Simulation summary

Calculations on NiAgAl$_2$ in #166 with EAM (force field) (remark: doubtful: it relaxed to a cell whose proportions differ from the given one's by over 8%) yield a c$_{44}$ of 27.50 GPa, a Poisson's ratio (Hill) of 0.352, an isotropic aggregate V$_P$ of 5.032 km/s, a polycrystalline transverse sound velocity of 2.404 km/s and a Debye temperature derived from elastic moduli of 322.9 K.

With PET-MAD-S 1.6 (machine-learned potential), we obtain for Zn$_3$F$_2$Br$_4$ in #139 a c$_{44}$ of 8.84 GPa, a highest Gamma-point phonon wavenumber of the calculated cell of 533.5 cm^-1, a Poisson's ratio (Hill) of 0.335, an isotropic aggregate V$_P$ of 3.712 km/s, a polycrystalline transverse sound velocity of 1.851 km/s and a Debye temperature derived from elastic moduli of 213.8 K.

With MACE-MPA-0 (machine-learned potential), we obtain for MgCdZn$_2$O$_4$ in #160 a c$_{44}$ of 28.21 GPa and a Poisson's ratio (Hill) of 0.353.

Calculations on InBNP in #160 with PET-OMat-S (machine-learned potential) yield a c$_{44}$ of 44.04 GPa, a Poisson's ratio (Hill) of 0.270, an isotropic aggregate V$_P$ of 6.475 km/s, a polycrystalline transverse sound velocity of 3.635 km/s and a Debye temperature derived from elastic moduli of 498.3 K.